{"formula": "AlCdLi2", "sg": "F-43m", "xc": "r2SCAN, from the optical spectrum", "plasma frequency of the conduction electrons [eV]": 6.89}